First-principles data

At the r²SCAN level, Hf4RuCu [#123] shows a density ρ of 13.11 g/cm^3, an energy above the convex hull of competing phases of 48 meV per atom, a cohesive energy (E_coh) of 6.26 eV/atom and a DOS at the Fermi level of 0.67 per eV per atom.
According to r2SCAN+rVV10, MgTeO4 [#13] has a density ρ of 5.48 g/cm^3, an energy above the convex hull of competing phases of -56 meV per atom and a cohesive energy (E_coh) of 4.46 eV/atom.
At the r²SCAN level, Lu2ZrO5 [#2] shows a density ρ of 8.35 g/cm^3, an energy above the convex hull of competing phases of 14 meV per atom and a cohesive energy (E_coh) of 7.39 eV/atom.
At the r2SCAN+rVV10 level, NiGa31Sb24As8 [#8] shows a density ρ of 5.58 g/cm^3, an energy above the convex hull of competing phases of 38 meV per atom, a cohesive energy (E_coh) of 3.21 eV/atom and a DOS at the Fermi level of 0.11 per eV per atom.
At the r²SCAN level, TiSi2O6 [#5] shows a density ρ of 2.58 g/cm^3, an energy above the convex hull of competing phases of 53 meV per atom and a cohesive energy (E_coh) of 6.52 eV/atom.
At the r2SCAN+rVV10 level, Hf4C3Sb [P63/mmc] shows a density ρ of 12.30 g/cm^3, an energy above the convex hull of competing phases of 4 meV per atom, a cohesive energy (E_coh) of 7.58 eV/atom and a DOS at the Fermi level of 0.22 per eV per atom.
According to r²SCAN, PmAg3Te3 [#148] has a density ρ of 7.10 g/cm^3 and an energy above the convex hull of competing phases of -4 meV per atom.
At the r²SCAN level, MgRh6Si3Sb [#187] shows a density ρ of 8.58 g/cm^3, an energy above the convex hull of competing phases of 69 meV per atom, a cohesive energy (E_coh) of 5.35 eV/atom and a DOS at the Fermi level of 0.29 per eV per atom.